When NiO₃Pt(112̄0) (space group R3̄) (10.3 Å film) is calculated with r2SCAN+rVV10 (remark: not the ground state; doubtful: the run may have ended in a false, metastable or unconverged electronic or spin state), the maximum site-projected spin moment is 1.617 μB.
When a sheet of VP2S6 (space group R3) (1 layer) is calculated with rVV10, the maximum site-projected spin moment is 1.167 μB.